| crystal | symmetry | method | electronic DOS in a window of about ±0.2 eV centered on the Fermi energy [states/eV per atom] |
|---|---|---|---|
| NbPC | R-3m | rev-vdW-DF2 | 0.509 |